DFT results

| Compound | Space group | Case | Method | Remark | E_ads(F) from RPBE [eV] |
|---|---|---|---|---|---|
| Zr25Te48 | P3 | (0001) surface, slab: large | RPBE | relaxed again to a c axis 6% longer than its try's | 0.19 |
| LaPb₆Bi (111) | Fm3̄m | slab: large | RPBE | - | -1.74 |
| L12 Ni₃Ge (111) | - | slab: large | RPBE | - | -0.13 |
| Au2Zr6N5 | R-3m | (0001) surface, slab: large | RPBE | - | 0.22 |
| YZr₂N₃ (011̄2) | P3̄m1 | slab: large | RPBE | - | -2.22 |
| Fe2P | P-62m | (11-21) surface, slab: large | RPBE | - | -0.48 |
| Mo₁₉N₂₇ (0001) | P31m | slab: large | RPBE | - | 1.30 |
| Cu₅Sb₄Te₅ (100) | Imm2 | slab: large | RPBE | - | 0.47 |